Simulation summary

r²SCAN run on a-HfO2 with each replaced O exchanged for 2 Br, 2.5 per nm², starting from the bare surface, recoil ejection of HfBr from the surface, kick along the outward normal to the group HfBr as a whole with ligands that it shared with its neighbours, which has 3 Hf-O, 3 Hf-Br and 1 Br-Hf bonds to the surface and whose Hf lies 1.62 Å below the highest atom, 1.19 nm² cell at 0 K (remark: not checked against measurements; a learned potential made the glass) finished: neutral HfBr removal energy at frozen geometry = 18.46 eV